Calculated properties

compound & case & method & remark & highest harmonic wavenumber of H [cm-1] & Bader charge of H [e] \\
\hline
a-In-Ga-Sn-O (In:Ga:Sn = 4:1:1) containing an H_i defect & defect charge -1, H bridging two In at 1.84 and 1.94 Å, H to nearest O 2.50 Å & r2SCAN & a learned potential made the glass; this method's wavenumbers just missed their lab check & 1467 & -0.42 \\
interstitial H in amorphous In-Al oxide (In:Al = 2:1) & charge -1, with H bonded to In at 1.78 Å, In at 2.15 Å, and 2.56 Å from the nearest O & r2SCAN & a learned potential made the glass; this method's wavenumbers just missed their lab check & 1649 & -0.45 \\
interstitial H in amorphous In-Hf oxide (In:Hf = 5:1) & charge -1, with H bonded to In at 1.80 Å, Hf at 2.06 Å, and 2.34 Å from the nearest O & r2SCAN & a learned potential made the glass; this method's wavenumbers just missed their lab check & 1755 & -0.50 \\
V_O+H complex in a-SnZnO with Sn:Zn = 2:1 & +1 charge state, H–Sn bond length 1.87 Å, shortest H···O distance 2.58 Å & r2SCAN & a learned potential made the glass; this method's wavenumbers just missed their lab check & 1343 & -0.51 \\
O vacancy filled by one H in amorphous InGaZnO₄ & charge state -1, H bonded to Ga (1.68 Å) and Zn (1.75 Å), closest O 2.52 Å away from H & r2SCAN & a learned potential made the glass; this method's wavenumbers just missed their lab check & 1688 & -0.50 \\
a-In-Ga-Zn-O (In:Ga:Zn = 3:2:1) containing an H_i defect & charge state -1, H bonded to Zn (1.73 Å) and In (1.99 Å), closest O 2.51 Å away from H & r2SCAN & a learned potential made the glass; this method's wavenumbers just missed their lab check & 1365 & -0.44 \\
interstitial H in amorphous In-Si oxide (In:Si = 5:1) & charge -1, with H bonded to In at 1.80 Å, In at 2.14 Å, and 2.31 Å from the nearest O & r2SCAN & a learned potential made the glass; this method's wavenumbers just missed their lab check & 1527 & -0.42 \\
a-In-Ge-O (In:Ge = 5:1) containing an H_i defect & defect charge -1, H bridging two In at 1.80 and 1.94 Å, H to nearest O 2.30 Å & r2SCAN & a learned potential made the glass; this method's wavenumbers just missed their lab check & 1653 & -0.43 \\
interstitial H in amorphous In-Sn-Zn oxide (In:Sn:Zn = 4:1:1) & charge -1, with H bonded to In at 1.85 Å, In at 2.27 Å, and 2.66 Å from the nearest O & r2SCAN & a learned potential made the glass; this method's wavenumbers just missed their lab check & 1411 & -0.45 \\
substitutional H on an O site in a-In₂O₃ (150-atom supercells) & defect charge +1, three In–H bonds of 1.78, 2.11 and 2.40 Å, nearest O at 2.57 Å from H & r2SCAN & a learned potential made the glass; this method's wavenumbers just missed their lab check & 1660 & -0.45 \\